DFT results

Within PBEsol, NiAs-type MoN (+0.75% biaxial strain in the (0001) plane) is found to have a DOS near EF (about ±0.2 eV) of 0.466 states/eV per atom, an avg. Fermi velocity vF of 7.043 10⁵ m/s, a strain energy Es of 2.104 meV/atom and an average of the two in-plane principal stresses (tension taken as positive) of 5.114 GPa.
Sc5Al3N8 (R-3m) (at 8 GPa) was studied in PBEsol, where its volume per atom equals 9.8 Å³/atom.